Calculated properties

Zr5RuCo4 in P4/mmm, (110) surface, 4.5 Å film / PBEsol+SOC (remark: doubtful: it includes the strain energy of another functional's geometry) / surface energy σ: 1.7 J m⁻²
tetragonal Li6S2Se in I4/mmm, no. 139, (101) facet, 4.0 Å film / DFT-PBEsol / EA: 1.7 eV